compound & space group & case & method & remark & γ_surf [J m⁻²] \\
\hline
Ba₂IrNiZn₆ & R3̄m & (101̄0) surface, 7.6 Å film & optB88-vdW & doubtful: it includes the strain energy of another functional's geometry & 1.2 \\